Simulation summary

compound & system & functional & remark & integrated absorption intensity A gained per cell, as for one IR line of equal height [km/mol] \\
\hline
surface-hydroxylated α-Al$_{2}$O$_{3}$(0001) with bridge-bonded OH at an areal density of 15.3 nm⁻² & gain peak (mostly the wag of CH2 bonded to C and Si) in the infrared difference spectrum (after less before, reacting groups only, field normal to the surface, 20 cm-1 line width) of the step O-H* + Si(nPr)Cl3 → O-Si(nPr)Cl2* + HCl, 1.4 nm² cell & r2SCAN+rVV10 & not checked against measurements; the product may have lower forms & 5.3 \\
low-cristobalite SiO$_{2}$(101) (single-silanol coverage: 4.9 nm⁻²) & gain peak (mostly the C-H stretch of CH bonded to two C and Hf) in the infrared difference spectrum (after less before, reacting groups only, field normal to the surface, 20 cm-1 line width) of the step O-H* + Hf(MeCp)2Me(OMe) → O-Hf(MeCp)Me(OMe)* + MeCpH, 1.6 nm² cell & r2SCAN+rVV10 & not checked against measurements; the product may have lower forms & 1.9 \\
amorphous InGaZnO$_{4}$ surface carrying 6.9 × 10¹⁴ OH/cm² & gain peak (mostly the O-H stretch of OH bonded to Ga and Mo) in the infrared difference spectrum (after less before, reacting groups only, field normal to the surface, 20 cm-1 line width) of the step O-H* + MoO2Cl2 → O-MoO2Cl* + HCl, 1.2 nm² cell & r2SCAN+rVV10 & not checked against measurements; one small patch, and a learned potential made the glass; the product may have lower forms & 5.1 \\
bare Si(100), with buckled dimers (p(2×2)) & gain peak (mostly the umbrella of CH3 bonded to Si) in the infrared difference spectrum (after less before, reacting groups only, field normal to the surface, 20 cm-1 line width) of the step SiMe3(NMe2) → SiMe3* + NMe2*, 1.2 nm² cell & r2SCAN+rVV10 & not checked against measurements; the product may have lower forms & 5.5 \\